r²SCAN gives Ge diffusion by exchange with a vacancy in Al$_{3}$Ru$_{2}$ [I4/mmm] (starting from Ge_Ru + V_Ru, lowest-energy pair with Ge moved to the Al site) (remark: not checked against measurements; an upper bound; activation energies built on it missed their lab check) a migration barrier within the (001) plane of 3.40 eV, an upper limit on the migration energy for diffusion in all three dimensions of 6.38 eV and a peak energy of the highest impurity–vacancy exchange step, measured from the most strongly bound impurity–vacancy pair of 2.50 eV.
r²SCAN predicts that Mn interstitial migration in rhombohedral perovskite AlLaO$_{3}$ (path: the lowest for long-range travel, charge +2) (remark: not checked against measurements) has a migration barrier of 2.59 eV.
RPBE gives diffusion of the interstitial H along the (103)[010] symmetric tilt grain boundary in C11b MoSi2 (remark: not checked against measurements) a [010] migration barrier of 0.29 eV, a [$\bar{3}$01] migration barrier of 0.71 eV, an excess migration barrier over bulk for the easiest direction of -0.07 eV and a migration barrier in the easiest direction minus the bulk's, plus the segregation energy of -0.03 eV.
r²SCAN predicts that Nb migration by the interstitial mechanism in MoN [Pnma] (axes b < c < a) (remark: not checked against measurements; the perfect host can distort, which makes this less sure) has a migration barrier E$_{m}$ (∥ [010]) of 2.56 eV, an E$_{m}$ (3D) of 2.61 eV, a solution energy at the highest saddle point, relative to bulk Nb of 9.48 eV, a relative energy of the true interstitial configuration, referenced to the most stable configuration with the atom on a host site of 1.67 eV and an interstitial migration energy E$_{m}$ along a path that never takes a substitutional site of 1.87 eV.
GGA-PBEsol predicts that Ag interstitial migration in cubic BN (path: the lowest for long-range travel, charge +1) (remark: not checked against measurements) has a migration barrier of 1.74 eV, a migration volume ΔV$_{m}$ = ∂E$_{m}$/∂P of 2.9 Å^3, a dE_m/dε for in-plane biaxial strain, (001) plane (ε > 0 in tension, min. over orientations) of -141 meV/%, a strain derivative of the migration barrier for biaxial strain in the (001) plane (tensile positive), maximum over orientations of -76 meV/%, a min. dE_m/dε over orientations (uniaxial stress ∥ [110], tensile ε > 0) of -315 meV/% and a maximum strain derivative of the migration barrier over orientations, uniaxial stress along [110] (tensile strain positive) of 238 meV/%.
optB86b-vdW on r2SCAN geometries gives Mn migration by the vacancy mechanism in MoC [P-6m2] (on Mo's site, paired with a vacancy of Mo) (remark: not checked against measurements; activation energies built on it missed their lab check) a migration barrier within the (001) plane of 3.18 eV, an upper limit on the migration energy for diffusion in all three dimensions of 3.43 eV and a peak energy of the highest impurity–vacancy exchange step, measured from the most strongly bound impurity–vacancy pair of 2.76 eV.
PBEsol on r2SCAN geometries gives Nb diffusion by exchange with a vacancy in HfN [Fm$\bar{3}$m] (substitutional on the Hf site, paired with V_Hf) (remark: not checked against measurements; activation energies built on it missed their lab check) an E$_{m}$ (3D) of 4.76 eV and a peak energy of the highest impurity–vacancy exchange step, measured from the most strongly bound impurity–vacancy pair of 4.76 eV.
optB86b-vdW on r2SCAN geometries predicts that Cd interstitial migration in Ti$_{3}$SiC$_{2}$ [P6$_{3}$/mmc] (remark: not checked against measurements) has a migration barrier within the (001) plane of 0.58 eV and a solution energy at the highest saddle point, relative to bulk Cd of 3.07 eV.
optB86b-vdW on r2SCAN geometries gives Au interstitial migration in Mo$_{3}$Si [Pm$\bar{3}$n] (remark: not checked against measurements) an E$_{m}$ (3D) of 1.44 eV and a solution energy at the highest saddle point, relative to bulk Au of 8.43 eV.
r²SCAN gives Hf diffusion by exchange with a vacancy in AlOs [Pm$\bar{3}$m] (starting from Hf_Os + V_Os, lowest-energy pair with Hf moved to the Al site) (remark: not checked against measurements; an upper bound; activation energies built on it missed their lab check) an E$_{m}$ (3D) of 3.40 eV and a peak energy of the highest impurity–vacancy exchange step, measured from the most strongly bound impurity–vacancy pair of 1.97 eV.
r²SCAN predicts that Li interstitial migration in NiSi$_{2}$ [Fm$\bar{3}$m] (remark: not checked against measurements) has an E$_{m}$ (3D) of 2.43 eV and a solution energy at the highest saddle point, relative to bulk Li of 3.17 eV.
RPBE gives diffusion of the pair of substitutional Ti and a vacancy on Al sites along the Σ3 (112)[1-10] symmetric tilt grain boundary in CsCl-type RhAl (remark: not checked against measurements) a [1$\bar{1}$0] migration barrier of 2.01 eV, a [11$\bar{1}$] migration barrier of 2.56 eV, an excess migration barrier over bulk for the easiest direction of -0.61 eV and a migration barrier in the easiest direction minus the bulk's, plus the segregation energy of -0.60 eV.
r²SCAN predicts that Ca diffusion by exchange with a vacancy in MoP [P$\bar{6}$m2] (substitutional on the Mo site, paired with V_Mo) (remark: not checked against measurements; a structure wasn't relaxed in its final electronic state; activation energies built on it missed their lab check) has a migration barrier within the (001) plane of 4.01 eV, an upper limit on the migration energy for diffusion in all three dimensions of 5.43 eV and a peak energy of the highest impurity–vacancy exchange step, measured from the most strongly bound impurity–vacancy pair of 1.33 eV.
PBEsol on r2SCAN geometries gives Os migration by the vacancy mechanism in NbN [P-6m2] (on N's site, paired with a vacancy of N) (remark: not checked against measurements; activation energies built on it missed their lab check) a migration barrier within the (001) plane of 3.18 eV, an upper limit on the migration energy for diffusion in all three dimensions of 4.41 eV and a peak energy of the highest impurity–vacancy exchange step, measured from the most strongly bound impurity–vacancy pair of 2.19 eV.
r²SCAN gives K diffusion by exchange with a vacancy in Ti$_{5}$Si$_{3}$ [P6$_{3}$/mcm] (substitutional on the Ti site, paired with V_Ti) (remark: not checked against measurements; activation energies built on it missed their lab check) a migration barrier E$_{m}$ (∥ [001]) of 2.98 eV, an upper limit on the migration energy for diffusion in all three dimensions of 4.15 eV and a peak energy of the highest impurity–vacancy exchange step, measured from the most strongly bound impurity–vacancy pair of 2.98 eV.
optB86b-vdW on r2SCAN geometries gives Ta migration by the vacancy mechanism in NbC [Fm-3m] (on Nb's site, paired with a vacancy of Nb) (remark: not checked against measurements; activation energies built on it missed their lab check) an E$_{m}$ (3D) of 5.34 eV and a peak energy of the highest impurity–vacancy exchange step, measured from the most strongly bound impurity–vacancy pair of 5.34 eV.
PBEsol on r2SCAN geometries predicts that vacancy-mediated Si self-diffusion in RhSi [Pnma] (matrix self-diffusion, conventional cell with b < a < c) (remark: not checked against measurements; a lower path may be missing; activation energies built on it missed their lab check) has a migration barrier E$_{m}$ (∥ [010]) of 1.19 eV and an upper limit on the migration energy for diffusion in all three dimensions of 1.80 eV.
r²SCAN predicts that Hf migration by the vacancy mechanism in Ta2C [P-3m1] (on Ta's site, paired with a vacancy of Ta) (remark: not checked against measurements; activation energies built on it missed their lab check) has a migration barrier within the (001) plane of 3.45 eV, an upper limit on the migration energy for diffusion in all three dimensions of 6.14 eV and a peak energy of the highest impurity–vacancy exchange step, measured from the most strongly bound impurity–vacancy pair of 2.20 eV.
r²SCAN gives Ni interstitial migration in zinc blende InP [F$\bar{4}$3m] (path: the lowest for long-range travel, charge 0) a migration barrier of 0.75 eV.
PBEsol on r2SCAN geometries predicts that Li diffusion by exchange with a vacancy in TiSi [Pnma] (on the Si site, paired with a V_Si, axes b < c < a) (remark: not checked against measurements; activation energies built on it missed their lab check) has a migration barrier E$_{m}$ (∥ [010]) of 2.38 eV, an in-plane (001) migration barrier, upper bound of 2.85 eV, an upper limit on the migration energy for diffusion in all three dimensions of 2.97 eV and a peak energy of the highest impurity–vacancy exchange step, measured from the most strongly bound impurity–vacancy pair of 2.38 eV.
RPBE on r2SCAN geometries gives Ir diffusion by exchange with a vacancy in Re [P6$_{3}$/mmc] (substitutional on the Re site, paired with V_Re) (remark: not checked against measurements) an E$_{m}$ (3D) of 2.26 eV, a peak energy of the highest impurity–vacancy exchange step, measured from the most strongly bound impurity–vacancy pair of 2.26 eV and an E$_{b}$(solute–vacancy), with E$_{b}$ > 0 for attraction of 0.04 eV.
optB86b-vdW on r2SCAN geometries predicts that Ag diffusion by exchange with a vacancy in HfC [Fm$\bar{3}$m] (substitutional on the C site, paired with V_C) (remark: not checked against measurements; activation energies built on it missed their lab check) has an E$_{m}$ (3D) of 3.79 eV and a peak energy of the highest impurity–vacancy exchange step, measured from the most strongly bound impurity–vacancy pair of 2.32 eV.
GGA-PBEsol gives diffusion of the pair of substitutional Mg and a vacancy on Ru sites along the Σ3 (111)[1-10] symmetric tilt grain boundary in CsCl-type RuAl (remark: not checked against measurements) a [1$\bar{1}$0] migration barrier of 3.06 eV, a [11$\bar{2}$] migration barrier of 3.06 eV, an excess migration barrier over bulk for the easiest direction of 0.60 eV and a migration barrier in the easiest direction minus the bulk's, plus the segregation energy of -0.75 eV.
optB86b-vdW on r2SCAN geometries gives Be diffusion by exchange with a vacancy in ScAl$_{3}$ [Pm$\bar{3}$m] (substitutional on the Al site, paired with V_Al) (remark: not checked against measurements; activation energies built on it missed their lab check) an E$_{m}$ (3D) of 1.00 eV and a peak energy of the highest impurity–vacancy exchange step, measured from the most strongly bound impurity–vacancy pair of 0.97 eV.
optB86b-vdW on r2SCAN geometries gives Mo diffusion by exchange with a vacancy in ZrC [Fm$\bar{3}$m] (substitutional on the Zr site, paired with V_Zr) (remark: not checked against measurements; a lower path may be missing; activation energies built on it missed their lab check) an E$_{m}$ (3D) of 5.68 eV and a peak energy of the highest impurity–vacancy exchange step, measured from the most strongly bound impurity–vacancy pair of 5.68 eV.
RPBE on r2SCAN geometries gives Rh migration by the vacancy mechanism in TiB2 [P6/mmm] (on Ti's site, paired with a vacancy of Ti) (remark: not checked against measurements; activation energies built on it missed their lab check) a migration barrier within the (001) plane of 5.20 eV, an upper limit on the migration energy for diffusion in all three dimensions of 8.44 eV and a peak energy of the highest impurity–vacancy exchange step, measured from the most strongly bound impurity–vacancy pair of 3.55 eV.
optB86b-vdW on r2SCAN geometries gives Be migration by the interstitial mechanism in Ta [Im-3m] (remark: not checked against measurements; activation energies built on it missed their lab check) an E$_{m}$ (3D) of 0.28 eV.
optB86b-vdW on r2SCAN geometries predicts that Bi diffusion by exchange with a vacancy in Al$_{3}$Nb [I4/mmm] (substitutional on the Al site, paired with V_Al) (remark: not checked against measurements; activation energies built on it missed their lab check) has a migration barrier within the (001) plane of 1.01 eV, an upper limit on the migration energy for diffusion in all three dimensions of 1.92 eV and a peak energy of the highest impurity–vacancy exchange step, measured from the most strongly bound impurity–vacancy pair of 0.66 eV.
RPBE predicts that the W surface vacancy of Si-terminated WSi$_{2}$(101) in the C11b structure (ideal bulk truncation, energetically most favorable termination) (remark: the same calculation in r2SCAN missed its lab check on pure metals' adatoms; a lower path may exist; a lower form of the defect may exist; may depend on the cell's size; may not be converged with the cell's size; uses lower magnetic states in which it wasn't relaxed; this ideal face wouldn't be stable in equilibrium) has an energy barrier to migration parallel to [010] of 2.75 eV, a diffusion activation energy parallel to [010], including the defect formation energy, for the stoichiometric crystal at 300 °C of 3.82 eV, a saddle-point energy for hopping along [010], referenced to the unreconstructed defect of 2.75 eV, a migration energy perpendicular to [010] of 3.58 eV, a total activation energy of diffusion (E$_{form}$ + E$_{mig}$), direction perpendicular to [010], stoichiometric crystal at 300 °C of 4.65 eV and a relative saddle energy (path ⊥ [010], unreconstructed defect taken as zero) of 3.58 eV.
GGA-PBEsol predicts that diffusion of the pair of substitutional Mg and a vacancy on Ni sites in bulk CsCl-type NiAl (remark: not checked against measurements) has a migration energy of 2.68 eV.
r²SCAN gives diffusion of the pair of substitutional P and a vacancy on Al sites along the (112)[1-10] symmetric tilt grain boundary in θ-CuAl2 (remark: not checked against measurements; a lower path may exist) a [11$\bar{1}$] migration barrier of 1.24 eV.
r²SCAN gives Be diffusion by exchange with a vacancy in Cu [Fm$\bar{3}$m] (substitutional on the Cu site, paired with V_Cu) (remark: not checked against measurements) an E$_{m}$ (3D) of 0.65 eV, a peak energy of the highest impurity–vacancy exchange step, measured from the most strongly bound impurity–vacancy pair of 0.64 eV and an E$_{b}$(solute–vacancy), with E$_{b}$ > 0 for attraction of 0.03 eV.